Q: What does PBEsol (partly with r2SCAN force constants) + T-matrix give for Cd replacing Ga in alpha-gallium(III) nitride (charge state -1) (remark: not checked against measurements; the defect's scattering is probably a little low; a weak resonance can come from the cell's size)?
A: The resonance frequency for phonon scattering is 3.1 THz.

Task: estimate the RPBE//rev-vdW-DF2 result for Ir(211) with adsorbed cyclo-CH2CH2CH2CH2CHCH (remark: the same calculation in rev-vdW-DF2 missed its lab check).
Answer: energy of adsorption (negative = exothermic) -0.85 eV and formation energy referenced to gas-phase CH4 and H2 5.17 eV

Q: What does PBE0-D3(BJ)/SMD//B3LYP-D4 with no outer waters and a literature proton hydration energy give for the aqueous half-reaction [Cu(H2O)6]²⁺ + e⁻ ⇌ [Cu(H2O)4]⁺ + 2 H2O (remark: the same calculation in ωB97M-V/SMD missed its lab check; the method's mean absolute error on like measurements is 0.38 V)?
A: The standard electrode potential relative to the standard hydrogen electrode (SHE) is 0.55 V.

Task: estimate the LAK on r2SCAN geometries result for an In atom (bonded to 5 O; to 6 O without the defect; 2.54 Å from the defect) at an O vacancy (charge +2; the missing O was bonded to 4 In; nearest metals In at 2.3 Å, In at 2.3 Å, In at 2.5 Å, In at 2.6 Å and Ga at 3.7 Å) in amorphous In-Ga-Zn-O (In:Ga:Zn = 4:1:1) (remark: such values missed their lab check, which had only other elements; a learned potential made the glass).
Answer: indium-115 quadrupolar coupling C_Q 105 MHz

Task: estimate the optB88-vdW//r2SCAN+rVV10 result for the reaction SiMe2(NMe2)2 → SiMe2(NMe2)* + NMe2* (SiMe2(NMe2)2 = bis(dimethylamino)dimethylsilane) on bare Ru(0001) (1.01 nm² cell) (remark: r2SCAN+rVV10 missed its lab check on barriers).
Answer: activation barrier from the adsorbed state 0.73 eV and apparent activation energy relative to the separated reactants -0.93 eV

Task: estimate the HSE06-D3//r2SCAN+rVV10 result for HF adsorbed on bare zinc-blende ZnS(110) (coverage 0.82 per nm², intact) (remark: the same calculation in r2SCAN+rVV10 missed its lab check).
Answer: adsorption energy, defined as E(adsorbate/surface) − E(surface) − E(free adsorbate) -0.55 eV

Q: What does hybrid DFT (HSE06) give for interstitial B in HZO in Pc (atomically ordered alloy, minimum-energy site along the migration pathway) (remark: a rival form or path lies close; not checked against measurements)?
A: The algebraically smallest eigenvalue of Pij, the elastic dipole tensor, in the -1 charge state with EF at the valence-band edge (positive if the crystal expands) is -1.4 eV, the elastic dipole P_mid (intermediate eigenvalue, positive for outward expansion of the crystal), charge -1, EF = VBM is 10.8 eV and the maximum principal elastic dipole, charge -1, EF − E_VBM = 0 (positive for expansion) is 19.0 eV.

Q: What does r2SCAN + Kubo-Greenwood on PBEsol geometries give for randomly placed W vacancies in WC in P-6m2 (2.9 per 100 lattice sites, or 6% of the W sites, atoms at rest, averaged over directions) (remark: not checked against measurements)?
A: The ρ0 is 220 μΩ-cm and the residual electrical resistivity normalized by defect concentration is 75 μΩ cm per % of sites.

Q: What does LAK on r2SCAN geometries give for an O atom (bonded to 1 In, 1 Ga and 1 Zn; 3.99 Å from the defect) at an O vacancy (charge +2; the missing O was bonded to 1 In and 2 Ga; nearest metals In at 2.5 Å, Ga at 2.6 Å, Ga at 2.8 Å, Zn at 3.3 Å and Zn at 3.3 Å) in InGaZnO4 in a low-density amorphous state at 4.75 g/cm³ (remark: such values missed their lab check; a learned potential made the glass)?
A: The nuclear quadrupole coupling constant C_Q of ¹⁷O is 4.72 MHz.

Task: estimate the r2SCAN+rVV10 result for NH3 adsorption on Ge(100)-2×1 with a single H on each atom of every dimer (adsorbed as the whole molecule, 0.78 per square nanometre).
Answer: energy cost of deforming the surface to its adsorbed geometry 0.01 eV, adsorbate deformation energy 0.00 eV, interaction energy of the deformed adsorbate and surface -0.28 eV, nonlocal dispersion contribution to the adsorption energy -0.12 eV, ΔZPE_ads 0.04 eV and highest adsorbate harmonic frequency 3580 1/cm

Task: estimate the HSE06 on r2SCAN geometries result for an O vacancy (charge +1; the missing O was bonded to 3 In; nearest metals In at 2.0 Å, In at 2.0 Å, In at 2.2 Å, Zn at 3.2 Å and Zn at 3.2 Å) in amorphous In-Zn-O with In:Zn = 1:5 (remark: not checked against measurements; a learned potential made the glass; it may ionize in a larger cell; this form is never the stable one in HSE06).
Answer: standard deviation of the full EPR spectrum due to In, Ga and H hyperfine splittings 265.7 mT, RMS field spread σB of the whole In, Ga and H EPR hyperfine pattern about its center of gravity (largest single-nucleus contribution excluded) 53.8 mT and effective fraction of the ~150-atom cell over which the spin is delocalised (participation ratio) 0.067

Q: What does scalar-relativistic Hartree-Fock give for a pair of neutral Mo and Pt atoms in vacuum (pair energy minus the sum of the isolated-atom energies, lowest state found) (remark: not checked against measurements)?
A: The potential energy of interaction with the atoms 0.8 Å apart is 687.2 eV, the potential energy of interaction with the atoms 0.9 Å apart is 409.7 eV and the potential energy of interaction with the atoms 1 Å apart is 248.4 eV.

Q: What does DFT (PBEsol) give for polar o-ZrO2 with 3.12% of the cations replaced by Mg and 1.56% of the O sites left vacant as compensation ((001)-oriented film, ε = -1% (biaxial), one Zr31MgO63 special quasirandom structure, monodomain, x1 along the long cell axis, x3 along P referenced to fluorite) (remark: not checked against measurements)?
A: The stress-form piezoelectric constant (e33) is -1.04 C/m2, the stress-form piezoelectric constant (e31) is -0.88 C/m2, the stress-form piezoelectric constant (e32) is -1.72 C/m2, the stress-form piezoelectric constant (e15) is -0.12 C/m2 and the stress-form piezoelectric constant (e24) is 0.83 C/m2.

Task: estimate the HSE06 ΔSCF on r2SCAN+rVV10 geometries result for a surface O atom (bonded to 5 Al; 2.1 Å below the adsorbate-free surface's top heavy atom; one of 3 alike) beside reacted GeCl4 (split into Cl3Ge (on Al and O) and Cl (on Al)) on clean (0001)-oriented α-Al2O3 surface (surface concentration Γ = 0.73 nm⁻²) (remark: its lab check passed, but had no case like this; other products may be lower).
Answer: binding energy Eb of the oxygen 1s level with respect to the vacuum level of the surface without adsorbates (calibrated to one measured line) 535.80 eV and XPS chemical shift of O 1s from the substrate component 0.57 eV

Q: What does DFT (PBEsol) give for the band of the antisymmetric Hf-O stretch of O bonded to two Hf (mixed with the antisymmetric Hf-O stretch of O bonded to three Hf; one mode per cell) at the reacting site after the step (O)2HfCl2* + H2O → (O)2HfCl(OH)* + HCl (earlier: HfCl4 binds at O-H and loses Cl as HCl, then the grafted group loses Cl as HCl to another O-H) on hydroxylated monoclinic HfO2(-111), with 2.3 terminal OH and 2.3 bridging OH per nm² (1.3 nm² cell) (remark: the product may have lower forms)?
A: The avg. bond length (stretching bonds) is 1.904 Å.

Q: What does harmonic transition-state theory on RPBE//rev-vdW-DF2 give for the reaction CH3C(CH2)NH* → CH3C(CH2)N* + H* on Si-terminated NiSi2(111)?
A: The log10 of the forward rate constant in s⁻¹ at 200 °C is -0.8, the log10 of the forward rate constant in s⁻¹ at 300 °C is 1.6, the log10 of the forward rate constant in s⁻¹ at 400 °C is 3.3 and the log10 of the reverse rate coefficient in s⁻¹ per surface site at 300 °C, for unit coverages of the reacting species is 3.5.

Task: estimate the ωB97X-D3(BJ) result for gaseous Ga(SMe)3 (name: tris(methanethiolato)gallium).
Answer: zero-point energy correction 3.237 eV

Task: estimate the a collision-limit estimate on ωB97M(2)//PBE0-D3(BJ) result for the gas-phase reaction AlMeCl2(NMe3) → AlMeCl2 + NMe3 (remark: not checked against measurements).
Answer: log₁₀ of the upper-bound high-pressure-limit rate coefficient in s⁻¹ at 200 °C 1.4, log₁₀ of the upper-bound high-pressure-limit rate coefficient in s⁻¹ at 300 °C 4.4 and log₁₀ of the upper-bound high-pressure-limit rate coefficient in s⁻¹ at 400 °C 6.5

Q: What does binary-encounter-Bethe (BEB) theory on Hartree-Fock orbitals with an ωB97M-V threshold give for gaseous C2HF3 (name: trifluoroethylene) (remark: not checked against measurements)?
A: The electron energy at which the ionization cross section peaks is 111 eV.

Q: What does hybrid DFT (HSE06) give for Au on Si's site next to B on Si's site in diamond cubic Si in Fd-3m (charge 0, spin 1, about C1 symmetry, nucleus: Si with 4 Si at 2.35 to 2.39 Å, 3.6 Å from the atom with the most spin, mean of 2 alike) (remark: the ground state is unsure; the isotropic part lacks core polarization)?
A: The isotropic hyperfine constant a(²⁹Si) is -21.0 MHz and the anisotropic ²⁹Si hyperfine constant b (A∥ = a + 2b) is -3.38 MHz.

Q: What does scalar-relativistic r2SCAN give for a pair of neutral Ge and Br atoms in vacuum (lowest-energy state found, classical scattering from the repulsive branch, as a function of c.m. collision energy) (remark: not checked against measurements)?
A: The momentum transfer cross-section σmt at a collision energy of 100 eV is 4.08 Å², the momentum transfer cross-section σmt at a collision energy of 300 eV is 2.50 Å², the momentum transfer cross-section σmt at a collision energy of 1000 eV is 1.39 Å² and the momentum transfer cross-section σmt at a collision energy of 3000 eV is 0.723 Å².

Q: What does scalar-relativistic r2SCAN give for an isolated pair of neutral Ga and Xe atoms (lowest electronic state found, the interaction energy over the bare nuclei's repulsion) (remark: not checked against measurements)?
A: The screening function at r = 0.3 Å is 0.124, the screening function at r = 0.35 Å is 0.0977, the screening function at r = 0.4 Å is 0.0785, the screening function at r = 0.45 Å is 0.0622, the screening function at r = 0.5 Å is 0.0497 and the screening function at r = 0.6 Å is 0.0334.

Task: estimate the PBE0-D3(BJ) on r2SCAN+rVV10 geometries result for the reaction Si-C + H2O → Si-OH + H-C of one molecule with one Si-C bond in amorphous SiBCN (hydrogen content 8 at.%, cell composition Si28B24N54C8H10) (at one 1.97 Å bond picked for a low product, with the attacked Si bonded to 3 N and 1 C, and the leaving C to 4 Si at angles of 94°, 115° and 116° to the bond) (remark: the glass is a bond-switching model; this glass's gap and easiest reactions may be those of defects; the molecule splits at another bond first).
Answer: theoretical supercell band gap at Γ in the product state 3.86 eV

Task: estimate the HSE06 on r2SCAN geometries result for a Zn atom (bonded to 4 O; 3.92 Å from the defect) at an O vacancy holding one H (charge -1; as H on metal; the missing O was bonded to 1 In, 1 Ga and 1 Zn; nearest metals In at 1.7 Å, In at 2.0 Å, In at 2.3 Å, Zn at 2.3 Å and Zn at 3.7 Å) in amorphous In-Ga-Zn-O (In:Ga:Zn = 5:1:6) (remark: such values missed their lab check; a learned potential made the glass; the structure isn't a minimum in HSE06; metals trap two of the electrons, and in HSE06 such forms are almost never as stable as charge +1).
Answer: nuclear quadrupole coupling constant C_Q of ⁶⁷Zn -19.2 MHz